Formula & Space group & Case & Method & Remark & Formation energy from the elements [eV/atom] & experiment \\
\hline
Ag$_{2}$CuAl & No. 25 & - & SevenNet-l3i5 (machine-learned potential) & - & -0.06 & - \\
VNbO$_{4}$ & No. 115 & - & optB86b-vdW & doubtful: it includes the strain energy of another functional's geometry & -2.50 & - \\
Ba$_{2}$TiRuO$_{6}$ & No. 25 & - & MACE-MPA-0 (machine-learned potential) & - & -2.55 & - \\
cubic lead zirconium oxide & No. 221 & Pm-3m starting model & LAK & doubtful: it includes the strain energy of another functional's geometry & -2.79 & - \\
NaLaZr2O6 & Fm-3m & - & SCAN & doubtful: it includes the strain energy of another functional's geometry & -3.42 & - \\
ordered InAs$_{0.5}$Sb$_{0.5}$ & No. 115 & - & SCAN & doubtful: it includes the strain energy of another functional's geometry & -0.23 & - \\
ZnSiO3 & Cm & - & PBE & doubtful: it includes the strain energy of another functional's geometry & -1.92 & ZnSiO3 (phase not stated): formation enthalpy = -1260 kJ/mol (298 K) \\
Hf$_{5}$ZrN$_{6}$ & No. 12 & - & r2SCAN & - & -1.99 & - \\